r²SCAN run on YAG (Y3Al5O12) (Ia-3d, #230), iron at the yttrium position (Fe_{Y}) finished: Q_Bader(Fe), q = +1 = 1.90 e, Q_Bader(Fe), q = 0 = 1.85 e, Q_Bader(Fe), q = -1 = 1.44 e, Q_Bader(Fe), q = -2 = 0.93 e
r²SCAN run on ordered Mg0.125Zn0.875Se (F-43m, #216), iron interstitial defect (Fe_{i}), alloy with an ordered atomic arrangement finished: Q_Bader(Fe), q = +3 = 1.04 e, Q_Bader(Fe), q = +2 = 0.88 e, Q_Bader(Fe), q = +1 = 0.61 e, Q_Bader(Fe), q = 0 = 0.34 e